gaseous SnI2, name: tin diiodide / binary-encounter-Bethe (BEB) theory on G0W0 levels//ωB97X-D3(BJ) (remark: not checked against measurements) / electron energy at the peak of the ionization cross section: 50 eV
gaseous tBuNH2, name: tert-butylamine / binary-encounter-Bethe (BEB) theory on G0W0 levels//ωB97X-D3(BJ) (remark: not checked against measurements) / electron energy at the peak of the ionization cross section: 74 eV